{"compound": "c-BN:C (F-43m) with C_B on 1.56% of B sites, 1.3×10²¹ cm⁻³", "system": "non-SOC calculation, ordered array of charge-neutral dopants, undoped r2SCAN cell parameters, dopant point group 3m", "method": "HSE06 on r²SCAN geometries", "remark": "not checked against measurements", "C-projected weight of the conduction-band edge [%]": 4.7, "minority-spin CBM minus majority-spin CBM [eV]": -0.151}